DFT results

According to ωB97M-V/SMD//B3LYP-D4 with no outer waters, [WOF(OH)4]²⁻ in aqueous solution (spin-1/2 octahedral complex) has a Wiberg bond index (WBI) between W and F of 0.37, a WBI for the terminal W–oxo bond of 1.62, a lowest W–OH Wiberg bond index of 0.56 and a highest Wiberg bond index (WBI) between W and a hydroxide ligand of 0.63.